DFT results

compound, symmetry, system, method, remark, result, experiment
orthorhombic-I hafnium(IV) oxide, -, -, GGA-PBE, doubtful: it includes the strain energy of another functional's geometry, ΔE_f -3.61 eV/atom, HfO2 (phase not stated): formation enthalpy -266 kcal/mol (298 K)
Zr8S12TeSe3, -, ultrathin sheet, GGA-PBE, -, VBM depth below vacuum 5.71 eV, -
SnNiCuAg, "Pmn21, #31", -, GGA-PBE, -, a 4.458 angstrom; b-axis length 4.642 angstrom; cell length c 5.989 angstrom; mass per unit volume 9.345 g/cc; average distance from each atom to its closest neighbor 2.682 angstrom; minimum atomic pair distance r_min 2.670 angstrom, -
TaHf2C3, "Immm, #71", "(001)-oriented surface, 14.5 Å slab", r2SCAN meta-GGA, -, WF 3.19 eV, -